| Crystal | Symmetry | System | observed | Functional | Remark | Result |
|---|---|---|---|---|---|---|
| TiAu2 | I4/mmm | - | - | PBEsol | - | near-Fermi-level density of states (DOS, window half-width ≈ 0.2 eV) 0.619 states/eV per atom; mean Fermi velocity ⟨v_F⟩ 2.036 10⁵ m/s; spin polarization ratio near the Fermi energy 29.88 %; maximum site-projected spin moment 0.235 μB |
| Ag3Pt | Pm-3m, cubic | uniaxial strain ε = +1% along [001] | - | r²SCAN | - | ρ_calc 12.93 g/cm^3; average distance from each atom to its closest neighbor 2.853 angstrom; distance from platinum to the closest atom in its first coordination shell 2.853 angstrom; longest Pt–X distance (X = first-shell neighbor) 2.873 angstrom; mean transverse strain ε_trans -0.398 % |
| Ag2ZnSiS4 | I-4 | - | Ag2ZnSiS4 (monoclinic, Pc): density = 4.366 g/cm³ (calculated from X-ray cell) | r²SCAN | - | a-axis length 5.706 angstrom; c 10.21 angstrom; ρ_calc 4.371 g/cm^3; average distance from each atom to its closest neighbor 2.268 angstrom |
| ordered Ga0.5Al0.5As | R3m, rhombohedral | - | - | HSE06 | - | ρ_calc 4.461 g/cm^3; average distance from each atom to its closest neighbor 2.459 angstrom; a-axis length 4.019 angstrom; c 39.37 angstrom; As-site bond length averaged over the 4 nearest neighbours 2.461 angstrom |
| H3OBr | R3m | - | - | r2SCAN+D3(BJ) | - | theoretical minimum direct energy gap 5.020 eV |
| Ge2InO7Sc | C2, monoclinic | - | - | HSE06 | - | ρ_calc 4.952 g/cm^3; average distance from each atom to its closest neighbor 1.808 angstrom; a-axis length 6.633 angstrom; length of lattice vector b 8.772 angstrom; c 4.932 angstrom; lattice angle β of the conventional cell 102.9 degrees |
| Al4As3B2P3 | P3m1, trigonal | - | - | r2SCANh | - | theoretical minimum direct energy gap 1.156 eV |
| C2Ge5Pb | Pmm2, orthorhombic | - | - | r²SCAN | - | ρ_calc 6.589 g/cm^3; average distance from each atom to its closest neighbor 2.050 angstrom; a-axis length 3.747 angstrom; length of lattice vector b 7.474 angstrom; c 5.349 angstrom; average distance from C to its 4 nearest neighbors 2.118 angstrom |
| barium divanadate | C2/m, monoclinic | - | - | HSE06+BSE | - | binding energy of the first direct exciton 2.316 eV; lowest dipole-allowed exciton energy 3.125 eV; BSE refractive index at 589 nm 1.911 |
| Ag2TeF6 | P-31m | - | - | PBEsol | doubtful: it relaxed to a cell whose proportions differ from the given one's by over 8% | elastic stiffness c44 4.63 GPa |
| Cu2GeSSe2 | Cmc21, orthorhombic | - | - | PBEsol | - | average volume per atom 20.0 Å³/atom |
| Mg7Se2Te5 | R3m | - | - | PET-MAD-S 1.6 (machine-learned potential) | - | isotropic shear modulus μ (Hill approximation) 13.80 GPa; VRH-averaged elastic modulus E 36.94 GPa; elastic stiffness c11 60.40 GPa; elastic stiffness c12 27.89 GPa; elastic stiffness c13 24.82 GPa; elastic stiffness c33 66.84 GPa |
| Br2GaI | C2/m, monoclinic | pressurized to 4 GPa | - | B3LYP | - | theoretical minimum direct energy gap 4.073 eV |
| As4In7PSb2 | R3m, rhombohedral | - | - | PET-MAD-S 1.6 (machine-learned potential) | - | elastic stiffness c44 21.34 GPa; polycrystalline Poisson's ratio ν (Hill average) 0.303; Vickers hardness (empirical model) 3.584 GPa; aggregate compressional wave velocity V_P 3.911 km s⁻¹; v_t (polycrystal) 2.079 km s⁻¹; Debye characteristic temperature from elastic data 223.2 K |
| Au2MgSr | P4/mmm, tetragonal | lattice parameters set to CaMgAu2 values | - | AM05 | - | theoretical VBM–CBM gap 0.00 eV |
| H2MgO2 | Cm, monoclinic | - | - | r²SCAN | - | highest phonon frequency at q = 0 for the cell used in the calculation 3811 cm⁻¹ |
| MoS4Zr | Pmmn, orthorhombic | uniaxial strain ε = +2.4% along [100] | - | GFN1-xTB (tight binding) | doubtful: it relaxed to a cell whose proportions differ from the given one's by over 8% | average volume per atom 19.7 Å³/atom |
| KInS | P21/m | +2% biaxial strain in the (001) plane | - | PBEsol | without LO-TO splitting | highest phonon wavenumber at q = 0 (without LO–TO splitting) 223 cm⁻¹ |
| titanium orthosilicate | I-4, tetragonal | - | - | PBEsol | doubtful | hole eff. mass (directional harmonic avg.) 1.636 m_e |
| AlZn3 | Pm-3m | on the lattice of AlPd3 | - | rMS-RPBEl | - | near-Fermi-level density of states (DOS, window half-width ≈ 0.2 eV) 0.287 states/eV per atom; mean Fermi velocity ⟨v_F⟩ 13.66 10⁵ m/s |
| Pt2W | I4/mmm, tetragonal | - | - | HSE06 | - | formation energy from the elements -0.27 eV per atom |
| L10 VIr | P4/mmm | - | - | PBEsol+D3(BJ)-ATM | - | lowest optical-branch frequency at the BZ center (negative for an imaginary mode) 190.1 cm⁻¹ |
| Ag5La | P6/mmm, hexagonal | - | - | PBEsol | - | elastic stiffness c33 151.2 GPa; elastic stiffness c44 26.60 GPa; unscreened plasma energy averaged over polarisation directions 4.688 eV; intraband plasma frequency ω_p (E ∥ ab) 3.537 eV; unscreened plasma frequency along c 6.397 eV; bulk resistivity × MFP, directional mean 14.37 10⁻¹⁶ Ω m² |
| BrClGe | Pmn21, orthorhombic | - | - | rVV10 | without LO-TO splitting | highest phonon wavenumber at q = 0 (without LO–TO splitting) 218 cm⁻¹ |